First-principles data

Mg₄N (Pm3̄m)
functional: WC
calculated energy band gap: 0.00 eV

hexagonal close-packed Ir
functional: GFN1-xTB (tight binding)
remark: without LO-TO splitting
highest optical phonon frequency at Γ: 106 cm-1

VC (P6̄m2)
functional: r2SCAN
lowest Γ-point phonon frequency excluding acoustic modes (imaginary reported as negative): 468.4 cm-1

Pb₂SeTe (R3̄m)
functional: PBEsol
average volume per atom: 30.6 A^3/atom